First-principles data

r2SCAN ΔSCF on r2SCAN+rVV10 geometries gives a surface Zn atom (bonded to 3 O, and to Cl of the adsorbate; 1.3 Å below the adsorbate-free surface's top heavy atom) beside the adsorbed product of the step O-SnCl3* + H2O → O-SnCl2(OH)* + HCl (earlier: SnCl4 binds at O-H and loses Cl as HCl) on hydroxyl-terminated wurtzite ZnO(0001) with bridging OH at a surface density of 5.6 nm⁻² (coverage 0.92 per nm²) (remark: its lab check passed, but had no case like this; the slab has an unscreened polarization field; the product may have lower forms) a final-state (screening) part of the Zn 2p3/2 shift (relative to the substrate's own line) of 0.04 eV.